First-principles data

Crystal & System & Functional & Remark & log₁₀ of the equilibrium fractional surface coverage of the undissociated molecule at 250 °C, reactions excluded \\
\hline
methylated a-SiO2 (SiOCH model) with 2.8 Si-CH3 and 1.4 OH per nm² & trihydrido(trimethylamine)aluminium adsorbed, 1.45 nm² cell, gas at 10 Pa & transition-state theory on HSE06-D3(BJ)//r²SCAN+rVV10 & not checked against measurements; one patch of a glass that a learned potential made; the slab may have a lower form & -4.9 \\